With DFT-r2SCAN, we obtain for an O atom (neighbours Ga at 1.83 Å (which has 4 O), Ga at 1.88 Å (4 O), Zn at 2.07 Å (5 O); 3.77 Å from the defect) at an O vacancy (charge 0; the missing O was bonded to 1 In, 2 Ga and 1 Zn; nearest metals Zn at 1.5 Å, Ga at 1.7 Å, Ga at 2.3 Å, In at 2.4 Å and Ga at 3.7 Å) in low-density a-InGaZnO4 (ρ = 5.53 g/cm³) (remark: such values missed their lab check; a learned potential made the glass) a ¹⁷O quadrupole coupling C_Q (eQV_zz/h) of 4.95 MHz and a quadrupolar asymmetry parameter ηQ of 0.83.